Simulation summary

V₂MoO₈ (vanadium molybdenum oxide) [Cmm2] (uniaxial strain ∥ [010]: -0.75%) was studied in HSE12, where its calculated band gap Eg equals 2.7 eV.